Calculated properties

clean Si(001)-(2×1) surface with rebonded SB step edges, reaction BH3(g) → BH2* + H* (dissociative adsorption) at two neighbouring rebonded atoms at a step's foot (bare Si and bare Si), 4.73 nm² cell by r2SCAN+rVV10 (remark: a structure isn't fully relaxed; the steps were kept buckled, though a level form with spins is lower in some methods) -> ZPE correction to the reaction energy, separated reactants → product 0.09 eV